ωB97X-D3(BJ) run on gaseous Rh(CO), name: carbonylrhodium finished: net Hirshfeld charge on the Rh atom = 0.14 e, total Hirshfeld charge of the carbon monoxide ligand = -0.14 e, integrated spin density on the Rh atom (Hirshfeld partitioning) = 1.03, Hirshfeld Nα − Nβ for the carbonyl ligand = -0.03
r2SCAN ΔSCF run on ordered Hf₀.₅Zr₀.₅O₂ (Pc, #7), O-site C, polar orthorhombic phase, Hf and Zr in alternate (001) planes, charge -2, on the O site with 2 Hf at 2.12 to 2.24 Å and 2 Zr at 2.15 to 2.26 Å, atom: Hf with 6 O at 2.07 to 2.27 Å and 1 C at 2.09 Å, 2.1 Å from the defect (remark: such values missed their lab check, which had only other elements; the frozen core may make Hf's shifts 10 to 20% too large) finished: Hf 4f core-level shift relative to the perfect crystal = -1.25 eV, Hf 4f initial-state CLS vs. defect-free bulk = -0.94 eV, screening contribution to the Hf 4f binding-energy shift with respect to the pristine crystal = -0.31 eV
r2SCAN+rVV10 run on bare Ru(0001) surface, reaction SiCl4 → SiCl3* + Cl* (dissociative adsorption), 1.01 nm² cell (remark: not checked against measurements; other bonds change too) finished: ΔE_rxn from the separated reactants to the product = -3.46 eV
rev-vdW-DF2 run on hydroxylated (101) face of α-cristobalite SiO₂ with 4.9 OH nm⁻² present as single silanols, band of the twist of CH2 bonded to two C (mixed with the rock of CH3 bonded to C; bend of CH bonded to two C and Ru; one mode per cell) at the reacting site after the step O-H* + Ru(EtCp)(dmpd) → O-Ru(EtCp)* + Hdmpd (dmpd = 2,4-dimethylpentadienyl), 1.6 nm² cell (remark: not checked against measurements; the product may have lower forms) finished: out-of-plane IR intensity per cell = 1.0 km/mol